{"formula": "TiMnPtAl", "sg": "F-43m, #216", "xc": "HSE06", "calculated widest gap near the Fermi level [eV]": 1.114, "calculated gap between filled and empty levels [eV]": 1.114}